{"formula": "wet-etch scission of the Si-Si bond of the Si-rich SiN_x model cluster Si(NH₂)₃-SiH₃ by OH⁻", "case": "3 further explicit waters, etchant at 1 mol/L, associative path", "xc": "ωB97M-V/C-PCM//B3LYP-D4", "remark": "this method missed its lab check; the change with temperature is unreliable", "log10 of the Eyring rate per bond in s⁻¹ (80 °C, 1 mol/L of etchant)": 2.5}
{"formula": "MoOI₃(ads) → MoI₃(ads) + O(ads) on Si-terminated Mo₅Si₃(110)", "xc": "RPBE//rev-vdW-DF2", "activation barrier from the adsorbed reactant [eV]": 0.21}
{"formula": "aqueous Si-O scission with HF₂⁻ as the etching species (SiF₃-OSi(OH)₃ cluster for SiO₂)", "case": "6 further explicit waters, etchant at 1 mol/L, associative path", "xc": "r²SCAN-D4/SMD//B3LYP-D4", "remark": "this method missed its lab check", "Gibbs energy barrier at 25 °C (largest rise from the reactants or any minimum reached first, even off the path) [kJ/mol]": 29.8, "log10 of the Eyring rate per bond in s⁻¹ (25 °C, 1 mol/L of etchant)": 7.6}
{"formula": "amorphous Ga-Zn oxide (Ga:Zn = 1:5)", "case": "O atom (bonded to 1 Ga and 2 Zn; to 1 Ga and 3 Zn without the defect; 1.77 Å from the defect) at an O vacancy (charge +2; the missing O was bonded to 1 Ga and 2 Zn; nearest metals Ga at 1.8 Å, Zn at 2.1 Å, Zn at 2.5 Å, Zn at 3.2 Å and Zn at 3.6 Å)", "xc": "HSE06 on r²SCAN geometries", "remark": "such values missed their lab check; a learned potential made the glass", "quadrupole coupling C_Q of ¹⁷O [MHz]": 6.06}